DFT results

crystal	case	method	remark	result
post-reactive complex in the gas-phase reaction of Hf(CH₃O)₃I with HI to give Hf(CH₃O)₂I₂ and CH₃OH	singlet	ωB97X-D3(BJ)	-	entropy relative to the separated reactants at 298 K and 1 bar -147.2 J/(mol K); total Hirshfeld charge of the reactant 1 fragment 0.06 e
Si₃N₄/Al₀.₂₅Ga₀.₇₅N (polar faces)	Al atom (bonded to 3 N at 1.80 to 2.06 Å and 1 Si at 2.55 Å; 2.7 Å from the defect's centre; 0.6 Å into the Al0.25Ga0.75N from the interface at the N face (000-1) of Al0.25Ga0.75N) at an N vacancy (charge -1; 3.3 Å into the Al0.25Ga0.75N from the interface at the N face (000-1) of Al0.25Ga0.75N) in a stack	HSE06 ΔSCF	atoms' shifts narrowly missed their lab check; one small model of the interface; the frozen core made Al's shifts 12% off in test molecules	Al 2p chemical shift relative to the same atom in the absence of the defect -0.98 eV
bare ZrN(100)	ordered monolayer of the carboxylic acid C13H26O2 (R-COOH → RCOO* + ½ H2, R = dodecyl), 3.18 molecules per nm², 1 per cell	optB88-vdW on rev-vdW-DF2 geometries	this kind of calculation missed its lab check; such changes were mostly too negative; noisy by about 0.05 eV	Φ_coated − Φ_uncoated 0.14 eV
densified amorphous SiO2	reaction Si-O + NH3 → Si-NH2 + H-O of one molecule with one Si-O bond, at one 1.61 Å bond picked as typical, with the attacked Si bonded to 4 O, and the leaving O to 2 Si at an angle of 148° to the bond, at the transition state	r2SCAN+rVV10	the glass is a bond-switching model; a higher saddle may lie on the way	imag. freq. (rest of host fixed) 132 cm-1; Si(attacked)–O(leaving) distance 2.22 Å; internuclear distance r between the attacked silicon and the nitrogen of the attacking molecule 1.81 Å; d(N_molecule–H_transferred) 1.51 Å; interatomic distance between the departing O and the migrating H 1.05 Å